Calculated properties

In7Pb5 [Pmm2], +2.25% biaxial strain in the (001) plane, other dimensions held
functional: r2SCAN+SOC
electronic density of states near the Fermi level (within about 0.4 eV): 0.466 states/eV per atom
average in-plane stress (σxx + σyy)/2 (tensile > 0): 1.742 GPa

AlGa5N3As3 [P3m1, no. 156]
functional: PBEsol+D3
electronic density of states near the Fermi level (within about 0.4 eV): 0.114 states/eV per atom

intermetallic Au7Cu2In2 [Immm, no. 71], on the lattice of Au7Ag2In2
functional: PBEsol
electronic density of states near the Fermi level (within about 0.4 eV): 0.322 states/eV per atom

Chevrel-phase Mo6US8
functional: PBEsol
electronic density of states near the Fermi level (within about 0.4 eV): 0.521 states/eV per atom
spin polarization near the Fermi level: 76.96 %
largest local magnetic moment (spin contribution): 1.950 μ_B

intermetallic BaIn2 [Imma, no. 74]
functional: HLE17
electronic density of states near the Fermi level (within about 0.4 eV): 0.330 states/eV per atom

Al2AuCo2IrMn2 [Imma, no. 74]
functional: PBEsol
electronic density of states near the Fermi level (within about 0.4 eV): 0.492 states/eV per atom
spin polarization near the Fermi level: 21.70 %
largest local magnetic moment (spin contribution): 3.291 μ_B

MnBa3Sb2O6 [P-3m1, no. 164], at 6 GPa
functional: HLE17
electronic density of states near the Fermi level (within about 0.4 eV): 0.203 states/eV per atom
spin polarization near the Fermi level: 16.56 %
largest local magnetic moment (spin contribution): 4.506 μ_B

LaY5Sb6 [C2/m]
functional: HSE06
electronic density of states near the Fermi level (within about 0.4 eV): 0.101 states/eV per atom